HSE06 gives Si-site Al paired with Si-site Al in hafnon (HfSiO4) (remark: the host may rearrange around Al_Si–Al_Si(+2)) a net spin moment (charge +2) of 2 μB.
r2SCAN with HSE06 band edges predicts that a Zn-on-Sb antisite in monoclinic Li3Zn2SbO6 (C2/m) (in the growth regime where the defect forms most readily) (remark: further charges may be stable) has a formation energy with Fermi level in mid gap of 1.94 eV.
r2SCAN with HSE06 band edges gives an O self-interstitial in triclinic Mg2V2O7 a zero phonon line (hole capture at charge -2) of 2.68 eV, a relaxation energy (hole capture at charge -2) of 1.25 eV, a mean phonon energy (hole capture at charge -2) of 38 meV, a lower bound on the Huang Rhys factor (hole capture at charge -2) of 32.6, a classical barrier to nonradiative capture (hole capture at charge -2) of 0.41 eV and an emission peak if radiative (hole capture at charge -2) of 1.43 eV.
HSE06 predicts that a Si-on-C antisite paired with Si-site Ge in 4H-SiC (P6_3mc) (remark: Ge_Si–Si_C(0) can rearrange into a lower defect; shallow levels aren't counted) has a lowest stable charge of 0 e.